Compound; Case; Method; Remark; Binding energy per atom relative to isolated adatoms (positive = bound) [eV]; Detachment energy of one atom to an isolated adatom [eV]; Energy per metal atom referenced to the bulk phase of the metal [eV]; Energy released per atom on forming the adsorbed cluster from free gas-phase atoms (positive if exothermic) [eV]
2-atom iridium nucleus on the clean monoclinic HfO₂(1̄11) surface; lowest form found, unreacted with the surface; r2SCAN+rVV10; "this method missed its lab check; rests on an intact structure that is metastable against reacting with the surface"; 1.22; 2.44; 3.36; 4.22